* SrYCuS₃ (space group Cmcm), Sc_Y, 1 out of 6: vdW-DF3-opt1 (remark: doubtful: it includes the strain energy of another functional's geometry) substitution energy 0.51 eV
* Ti₃Ga (space group Pm3̄n): r2SCAN+D3(BJ) density of states within about 0.4 eV of the Fermi level 1.223 states/eV per atom
* AlSnS₂ (space group I4/mcm), (100) face, d_slab = 15.6 Å: optB86b-vdW (remark: doubtful: it includes the strain energy of another functional's geometry) surface energy 0.28 J/m²
* LiHFeAsO5 (space group P-1), Mg substituting for Li, 1 in 4: r2SCAN (remark: not the ground state) lattice constant a 5.288 Å, lattice constant b 5.556 Å, lattice constant c 7.471 Å, mean distance from the doped site to its 6 nearest neighbours 2.121 Å, change in volume per atom 1.583 %
* RaI₄ (space group P1̄), (100) face, d_slab = 11.6 Å: HSE06 computed smallest direct gap 2.615 eV
* MgY₂Se₃ (space group I4/mmm), (100) face, d_slab = 7.9 Å: PBEsol surface energy 0.99 J/m²
* Sc₄Pd₂NiZn (space group R3̄m), (112̄0) face, d_slab = 4.6 Å: HSE03 (remark: doubtful: it includes the strain energy of another functional's geometry) surface energy 1.21 J/m²
* Ta₃Nb₅P₈ (space group Cm), C_P (site 4 of 8), 1 out of 16: r2SCAN+SOC density of states within about 0.4 eV of the Fermi level 0.297 states/eV per atom
* FeCd6 (space group Cmcm): PBEsol magnetic moment 0.28 μB per atom
* BaZnTiSe₄, thin (100)-oriented layer, thickness: approx. 12 Å, indexing: ordered cell, substitution: Te for outermost Se: WC computed band gap 1.41 eV
* TiMn₃Ir₂Al₂ (space group P4̄m2), Mo_Mn (14-fold site), 1 out of 12: PBEsol (remark: doubtful) lattice constant a 4.191 Å, lattice constant c 5.929 Å, mean distance from the doped site to its 14 nearest neighbours 2.764 Å, change in volume per atom 1.464 %
* Sr3RhIn3Sn2 (space group P-62m), (10-10) surface, 13.3 Å film: PBEsol surface energy 0.71 J/m²
* SrGaAlS₄ (space group P4/nbm): PBEsol+D3(BJ) (remark: doubtful: it includes the strain energy of another functional's geometry) formation energy -1.42 eV per atom
* AsP₅ (space group Cm), freestanding sheet, 3 ML: HSE06+D3 computed band gap 1.06 eV
* Mg₂Cd₂HgTe₅ (space group Imm2), (100) face, d_slab = 9.2 Å: WC (remark: doubtful: it includes the strain energy of another functional's geometry) surface energy 0.33 J/m²
* NbRh₈ (space group I4/mmm), (110) face, d_slab = 11.4 Å: HISS work function 4.76 eV
* Zr5In2Sn (space group I4/mcm), Ge substituting for In, 1 in 8: PET-OMAD-S (machine-learned potential) substitution energy -1.57 eV
* CdPo (space group F4̄3m), (110) face, d_slab = 11.8 Å: r2SCAN+D3(BJ) ionization energy 5.05 eV
* CsNa2TaS4 (space group I-42m): LDA electron effective mass 0.97 electron masses
* Pt4Ag, (101) film, about 10 Å thick ({531} on the underlying cubic axes), with Rh for the outermost Pt: PBEsol (remark: doubtful) magnetic moment 0.04 μB per atom
* SrLaAgS2Te (space group Cmcm), neutral S interstitial, 36-atom cell, from the pure elements: PBEsol+D3(BJ) (remark: doubtful: it includes the strain energy of another functional's geometry) formation energy -0.31 eV
* Ni₅GaSe₈ (space group I4̄m2), N_Se (next to 1 Ga and 3 Ni), 1 out of 16: r2SCAN+rVV10 (remark: doubtful: it includes the strain energy of another functional's geometry) substitution energy 1.96 eV
* TaRh₂ (space group Cmcm), (001) face, d_slab = 3.9 Å: r2SCAN+SOC density of states within about 0.2 eV of the Fermi level 0.942 states/eV per atom
* Hf₂Ti₂N (space group Cmmm): PBEsol (remark: doubtful: it relaxed to a cell whose proportions differ from the given one's by over 8%) volume 16.2 Å³ per atom